[HSE06+D3] HfP2O6ClF (space group P3m1, #156) (remark: doubtful: the cell and its end members may not have kept one structure): ΔH_mix relative to HfP2O6F2 (P-3m1) and HfP2O6Cl2 (P-3m1) = -7.709 meV/atom